First-principles data

Within DFT (LDA), a bilayer of GaSe-type Ga2SSe (S-Ga-Ga-Se from the bottom) in AbbA CbbC stacking (stacking listed bottom to top, anions in uppercase) (remark: not checked against measurements) is found to have an energy relative to AbbA BaaB stacking of 1.92 meV per unit cell, an interlayer spacing between the facing atomic planes of 3.038 Å, an electrostatic potential step (vacuum above minus below) of 408.6 mV, an interlayer shear mode of rigid layers of 15.4 cm-1 and an interlayer breathing mode of rigid layers of 25.2 cm-1.
Within optB86b-vdW, a bilayer of GaSe-type GaInSe2 (Se-In-Ga-Se from the bottom) on GaSe-type GaInSe2 (Se-Ga-In-Se from the bottom) in AbbA CbbC stacking (stacking listed bottom to top, anions in uppercase) (remark: not checked against measurements; sensitive to the choice of valence shells) is found to have an energy relative to AbbA BaaB stacking of -0.86 meV per unit cell and an interlayer spacing between the facing atomic planes of 3.061 Å.